Rb2K3PuO6 (No. 12) by r2SCAN => nearest neighbours (Pu–O) 2.00 Å, nearest neighbours (K–O) 2.65 Å, nearest neighbours (Rb–O) 2.82 Å
Fr2SCl6 (No. 225) by r²SCAN+rVV10 => nearest neighbours (S–Cl) 2.34 Å, nearest neighbours (Fr–Cl) 3.65 Å
CsCmS4 (P4/nbm) by r²SCAN+rVV10 => electron mass (in the ab plane) 0.52 m_e, electron mass (along c) 4.3 m_e
Ca3Au3Si (No. 12) by r2SCAN => resistivity times mean free path along worst axis 65.9 ×10⁻¹⁶ Ω m²